DFT results

## HfZrCN in I-4m2, P-for-C substitution, 1-in-8 replacement
optB88-vdW results
DOS within ~0.4 eV of E$_{F}$: 0.261 states/eV per atom

## Cr$_{12}$Sn$_{3}$Si in Fm-3
LDA results
DOS within ~0.4 eV of E$_{F}$: 0.921 states/eV per atom

## Cu$_{6}$Zn in R-3, (10-11) facet, thickness t = 12.7 Å
PBEsol results
E$_{surf}$: 1.96 J m⁻²

## LaCuO3 in R-3c, Nb substituting for Cu, 1 in 8
r2SCAN results
cell length a: 5.545 Å
c-axis length: 13.32 Å
mean distance between the dopant and its 6 nearest neighbours: 1.964 Å
relative change in volume per atom: 3.296 %

## BaRuIrAs$_{2}$, slab cut parallel to the (100) plane, approximately 8 Å thick, with Co on the outermost Ru sites
HSE06 results
remark: doubtful
vacuum work function: 3.53 eV

## Sc4GaAl3N8 in Cm, C substituting for N (site 6 of 8), 1 in 24
HSE06 results
computed widest DOS gap near the Fermi level E$_{F}$: 1.937 eV
computed energy gap between occupied and unoccupied states: 1.937 eV
total spin moment per cell: 1 μB
largest single-site spin moment (m$_{max}$): 0.542 μB

## Y3CoTe in P21/m, (010) surface, 5.8 Å film
HSE06 results
vacuum work function: 2.77 eV

## PtAg$_{2}$ in P-3m1, (10-11) facet, thickness t = 11.4 Å
r2SCAN+SOC results
computed band gap: 0.00 eV

## Ti$_{6}$ZnBi in P-6m2, Sb-for-Bi substitution, 1-in-6 replacement
r2SCAN results
cell length a: 5.815 Å
c-axis length: 4.738 Å
mean distance between the dopant and its 12 nearest neighbours: 2.880 Å
relative change in volume per atom: -0.442 %

## MoSn$_{3}$S$_{4}$Te$_{4}$ in Cm, neutral antisite Mo on the Sn sublattice (3-fold site), relative to the pure elements, supercell of 24 atoms
r2SCAN results
energy of formation: -0.65 eV

## Ba$_{2}$Pb$_{2}$HfZr$_{3}$O$_{12}$ in P-4m2
GW (G0W0@HSE06) results
computed band gap: 4.03 eV

## Cd$_{3}$S$_{2}$Te in Imm2, (0 1 0) facet, thickness t = 19.3 Å
Stillinger-Weber (force field) results
E$_{surf}$: 0.85 J m⁻²

## Fe3Si4 in C2/m, (010) surface, 7.2 Å film
HISS results
computed band gap: 0.00 eV

## Li2AgPSe4 in I-42m
r2SCAN+D4 results
volume per atom: 22.8 A^3/atom

## Y$_{2}$CoAl$_{4}$Ge$_{2}$, slab cut parallel to the (001) plane, roughly 10 angstroms thick, using the ordered phase's crystallographic axes
AM05 results
vacuum work function: 2.27 eV

## CdGa$_{5}$Al$_{5}$O$_{16}$ in Cm, neutral Ga vacancy (site 1 of 4), relative to the pure elements, supercell of 27 atoms
PBEsol results
energy of formation: 8.80 eV

## Co$_{2}$ZrSi$_{2}$ in I4/mmm, Ga-for-Zr substitution, 1-in-5 replacement
HSE06 results
substitutional energy: 4.33 eV

## Y$_{5}$Au$_{4}$Al in P4/mmm
PBEsol results
volume per atom: 22.5 A^3/atom

## Mo$_{2}$CSi in P-6m2, (11-20) facet, thickness t = 5.9 Å
HISS results
remark: doubtful: it includes the strain energy of another functional's geometry
E$_{surf}$: 2.61 J m⁻²

## VBiO$_{3}$ in Pnma, (1 0 0) facet, thickness t = 5.6 Å
PBEsol results
vacuum work function: 3.61 eV

## D019 MoCo$_{3}$
SOGGA results
DOS within ~0.4 eV of E$_{F}$: 0.896 states/eV per atom
DOS spin polarization near E$_{F}$: -1.85 %
largest single-site spin moment (m$_{max}$): 0.305 μB

## Mg$_{2}$VNi$_{9}$ in P4/mmm, Ta-for-vanadium substitution, 1-in-4 replacement
GAM results
remark: doubtful: it includes the strain energy of another functional's geometry
substitutional energy: -0.48 eV

## CoNi$_{4}$Cu$_{3}$ in P3m1, (11-20) facet, thickness t = 4.9 Å
HSE06 results
computed band gap: 0.00 eV

## YV$_{6}$Sn$_{6}$ in P6/mmm, Ga-for-Sn substitution (6-fold site), 1-in-18 replacement
PBEsol results
DOS within ~0.4 eV of E$_{F}$: 0.649 states/eV per atom

## In$_{5}$GaAs$_{4}$Sb$_{2}$ in Pmm2, neutral In vacancy (site 1 of 5), simulation box of 24 atoms
r2SCAN results
average outward movement of the atoms coordinating the defect site: -0.158 Å
maximum host-atom displacement: 0.243 Å

## In$_{5}$GaNAs$_{5}$ in P1, Al-for-In substitution (site 5 of 5), 1-in-10 replacement
r2SCAN results
cell length a: 4.095 Å
cell parameter along the b axis: 7.139 Å
c-axis length: 10.88 Å
mean distance between the dopant and its 4 nearest neighbours: 2.442 Å
relative change in volume per atom: -1.950 %

## Sn$_{3}$Ge$_{2}$Si in Cm, (0 1 0) facet, 4.3 Å film with H-terminated surfaces
PBEsol results
ionisation energy: 4.92 eV

## ZrNbGa in P4/nmm
WC results
DOS within ~0.2 eV of E$_{F}$: 0.836 states/eV per atom

## SrSb$_{2}$ in P2$_{1}$/m, (0 1 0) facet, thickness t = 10.8 Å
PBEsol results
DOS within ~0.2 eV of E$_{F}$: 0.680 states/eV per atom

## V$_{5}$Cr in P6$_{3}$/mmc
SevenNet-0 (machine-learned potential) results
softest optical mode frequency at q = 0 (negative if unstable): 64.98 cm-1

## YCu$_{3}$Ga$_{2}$ in Cmmm, Zn-for-Cu substitution (8-fold site), 1-in-18 replacement
HSE06 results
DOS within ~0.4 eV of E$_{F}$: 0.292 states/eV per atom

## In$_{3}$AsS$_{3}$ in Cm, (0 1 0) facet, thickness t = 6.1 Å
rMS-RPBEl results
remark: doubtful: it includes the strain energy of another functional's geometry
E$_{surf}$: 0.31 J m⁻²